With TPSS, we obtain for a neutral bismuth monovacancy in AuBi2Pt in R-3m, No. 166 (28-atom cell) a DOS within ~0.4 eV of EF of 0.494 states/eV per atom.

With HSE12s, we obtain for a hafnium-on-lanthanum substitution in ordered Mg0.5Zn0.5La in P4/mmm, No. 123 (1 in 16) a DOS within ~0.4 eV of EF of 0.817 states/eV per atom.

With PBEsol, we obtain for a neutral V-on-Ta antisite in TaVSi in P-62m (27-atom cell) a DOS within ~0.4 eV of EF of 0.936 states/eV per atom, a spin polarisation near the Fermi level of -3.16 %, a net μ_spin per cell of 3.392 Bohr magnetons and a maximum atom-resolved spin moment of 0.348 Bohr magnetons.

Calculations on a neutral antimony monovacancy in ordered LaAs0.5Sb0.5 in P63/mmc, No. 194 (32-atom cell) with PBEsol yield a DOS within ~0.4 eV of EF of 0.457 states/eV per atom.

Calculations on MgPd4Pt4 in I4/mmm, No. 139 with mBEEF yield a DOS within ~0.4 eV of EF of 0.960 states/eV per atom.

Calculations on a neutral germanium monovacancy (site 3 of 3) in ordered Sn0.125Ge0.875 in R3, No. 146 (32-atom cell) with PBEsol yield a DOS within ~0.4 eV of EF of 0.271 states/eV per atom.

With HSE06, we obtain for a tungsten-on-tantalum substitution in B4Ta2Ti in Immm, No. 71 (1 in 10) a DOS within ~0.4 eV of EF of 0.175 states/eV per atom.

Calculations on a neutral zinc-on-silver antisite in AgCu2Sc4Zn in R-3m, No. 166 (32-atom cell) with HSE06 yield a DOS within ~0.4 eV of EF of 0.562 states/eV per atom.

Calculations on BCaCuN in P4/nmm, No. 129 with LDA yield a DOS within ~0.4 eV of EF of 0.266 states/eV per atom.

Calculations on a neutral magnesium-on-barium antisite in Al3Ba2Ga4Mg in P-4m2, No. 115 (30-atom cell) with r2SCAN yield a DOS within ~0.4 eV of EF of 0.311 states/eV per atom.

Calculations on a neutral indium monovacancy (site 2 of 2) in In3MnPt12 in P4/mmm, No. 123 (32-atom cell) with PBEsol yield a DOS within ~0.4 eV of EF of 0.781 states/eV per atom, a spin polarisation near the Fermi level of 9.79 %, a net μ_spin per cell of 7.793 Bohr magnetons and a maximum atom-resolved spin moment of 3.793 Bohr magnetons.

With SOGGA, we obtain for Ir substituting for Pt in A15 Mo3Pt in Pm-3n (25% Ir) (remark: doubtful) a DOS within ~0.4 eV of EF of 1.009 states/eV per atom.

With PBEsol, we obtain for a manganese-on-cobalt substitution (site 1 of 3) in AgCo4Ir3 in P2/m, No. 10 (1 in 16) a DOS within ~0.4 eV of EF of 1.253 states/eV per atom, a spin polarisation near the Fermi level of -25.34 %, a net μ_spin per cell of 31.57 Bohr magnetons and a maximum atom-resolved spin moment of 3.114 Bohr magnetons.

With LAK, we obtain for C substituting for N (next to 3 In and 3 Nb) in In2TaNbN4 in P-6m2 (25% C) a DOS within ~0.4 eV of EF of 0.346 states/eV per atom.

With r2SCAN, we obtain for Co2La5Te in Fmmm, No. 69 (remark: doubtful: this method may have relaxed the cell to another structure than the given one) a DOS within ~0.4 eV of EF of 0.968 states/eV per atom.

Calculations on a rhodium-on-ruthenium substitution in O2Ru in P42/mnm, No. 136 (1 in 8) with PBEsol yield a DOS within ~0.4 eV of EF of 0.607 states/eV per atom.

With r2SCAN, we obtain for a tungsten-on-niobium substitution (site 2 of 2) in N6Nb3Ta2V in P-6m2, No. 187 (1 in 12) a DOS within ~0.4 eV of EF of 0.224 states/eV per atom.

With WC, we obtain for Ag2Mn2Se6Ti in P-31m, No. 162 a DOS within ~0.4 eV of EF of 0.517 states/eV per atom, a spin polarisation near the Fermi level of 53.21 % and a maximum atom-resolved spin moment of 3.606 Bohr magnetons.

With r2SCAN+SOC, we obtain for Ti5Hf2C2N5 in C2/m a DOS within ~0.4 eV of EF of 0.324 states/eV per atom.

Calculations on a cadmium-on-germanium substitution in beta-Ge2Mo (5.56% Cd) with HSE06 yield a DOS within ~0.4 eV of EF of 0.267 states/eV per atom.

Calculations on a neutral O vacancy (site 4 of 5) in Fe9O10 in P-1 (38-atom cell) with LDA (remark: not the ground state) yield a DOS within ~0.4 eV of EF of 0.769 states/eV per atom, a spin polarisation near the Fermi level of -43.60 %, a net μ_spin per cell of 70.89 Bohr magnetons and a maximum atom-resolved spin moment of 3.685 Bohr magnetons.

Calculations on In substituting for Au in Sr3Pt7Au2 in C2/m (1 in 6) with BEEF-vdW yield a DOS within ~0.4 eV of EF of 0.513 states/eV per atom.

Calculations on a cadmium-on-indium substitution in AgInZn in P3m1, No. 156 (1 in 9) with r2SCAN (remark: doubtful) yield a DOS within ~0.4 eV of EF of 0.283 states/eV per atom.

Calculations on a neutral tin-on-tellurium antisite in SnTe2 in P-3m1, No. 164 (27-atom cell) with MS2 yield a DOS within ~0.4 eV of EF of 0.556 states/eV per atom.